* Ti3PtSi4 [Pm], neutral Pt vacancy, 32-atom cell: GGA-PBEsol electronic density of states near the Fermi level (within about 0.4 eV) 0.587 states/eV per atom
* CrLiSe2, film with its surfaces parallel to the (11-20) planes, about 7 Å thick ({110} on the underlying cubic axes), with Cu for the outermost Li: HSE06 hybrid DFT (remark: doubtful) calculated band gap 0.88 eV
* Bi2ClInS4 [C2/m], (010)-oriented surface, 9.7 Å film: DFT-LDA calculated lowest direct bandgap 1.385 eV
* Mo2O7Zn [P2_1], tungsten dopant on a molybdenum site (WMo) (site 1 of 2), 12.5% W: HISS+SOC (remark: doubtful: differences from other cells or methods may come from unequal k-meshes, smearings or other settings) calculated largest gap near EF 6.171 eV, calculated electronic gap between occupied and empty levels 6.171 eV